Calculated properties

compound & symmetry & method & result \\
\hline
Cd2Sn2SSe3 & R3m & DFT-LDA & elastic stiffness constant C44 31.75 GPa \\
Cd2Si2S3Te3 & C2/m & rev-vdW-DF2 & enthalpy of formation -0.22 eV per atom \\
TiPtSSe3 & P3m1 & r²SCAN+D3(BJ) & volume per atom 21.3 Å^3/atom \\
Cs2SnBr4Cl2 & I4/mmm & HSE06 hybrid DFT & calculated direct gap Eg,dir 2.575 eV \\